formula, space group, system, functional, remark, isotropic ⁹¹Zr hyperfine coupling a [MHz]
monoclinic ZrO2, P21/c, "Si on Zr's site next to Ti on Zr's site, charge +1, spin 1/2, about C1 symmetry, nucleus: Zr with 7 O at 2.04 to 2.27 Å, 2.24 Å from the atom with the most spin", PBEsol on HSE06 geometries, "a lower, rearranged state exists; the isotropic part is numerically unsure by about 3 MHz; the isotropic part lacks core polarization", 5.18
HfZrO4, Pc, "Al on Hf's site next to F on O's site, polar orthorhombic phase, Hf and Zr in alternate (001) planes, charge -1, spin 1/2, on the O site with 2 Hf and 1 Zr at a mean 2.11 Å, about C1 symmetry, nucleus: Zr with 7 O at 2.07 to 2.26 Å, 3.52 Å from the atom with the most spin", DD-PBE0 on HSE06 geometries, "hardly checked against measurements for such a metal; much of the isotropic part may be the PAW potential's error; the isotropic part is numerically unsure by about 3 MHz; the orbital term is left out, and may be large; the isotropic part lacks core polarization", -17.1